| Crystal | System | Functional | Remark | Core-level C 1s binding-energy shift relative to C bonded to 2 H, C and Ga in gaseous GaEt3 [eV] |
|---|---|---|---|---|
| α-cristobalite SiO$_{2}$(101) with 4.9 Q³ silanols/nm² | C atom (in C2H7GaN; bonded to 2 H, C and Ga) of the adsorbed product of the step O-GaEt2* + NH3 → O-GaEt(NH2)* + C2H6 (earlier: GaEt3 binds at O-H and loses Et as C2H6), surface concentration Γ = 0.61 nm⁻² | PBEsol ΔSCF on r2SCAN+rVV10 geometries | not checked against measurements; the product may have lower forms | 0.44 |